We ran G0W0@ωB97X-D3(BJ)//ωB97X-D3(BJ) on gaseous InMe(NMe2)2 (name: bis(dimethylamido)(methyl)indium) (remark: not checked against measurements) and found that its binding energy of occupied level 2 (counted from the highest, with levels of like energy grouped) is 8.2 eV, its binding energy of occupied level 3 (counted from the highest, with levels of like energy grouped) is 10.0 eV, its binding energy of occupied level 4 (counted from the highest, with levels of like energy grouped) is 10.5 eV, its binding energy of occupied level 5 (counted from the highest, with levels of like energy grouped) is 12.7 eV, its binding energy of occupied level 6 (counted from the highest, with levels of like energy grouped) is 12.9 eV and its binding energy of occupied level 7 (counted from the highest, with levels of like energy grouped) is 13.5 eV.

We ran G0W0@ωB97X-D3(BJ)//ωB97X-D3(BJ) on gaseous GaCpMe2 (name: (cyclopentadienyl)dimethylgallium) (remark: not checked against measurements) and found that its binding energy of occupied level 2 (counted from the highest, with levels of like energy grouped) is 10.0 eV, its binding energy of occupied level 3 (counted from the highest, with levels of like energy grouped) is 11.6 eV, its binding energy of occupied level 4 (counted from the highest, with levels of like energy grouped) is 12.9 eV, its binding energy of occupied level 5 (counted from the highest, with levels of like energy grouped) is 13.4 eV, its binding energy of occupied level 6 (counted from the highest, with levels of like energy grouped) is 13.7 eV and its binding energy of occupied level 7 (counted from the highest, with levels of like energy grouped) is 13.9 eV.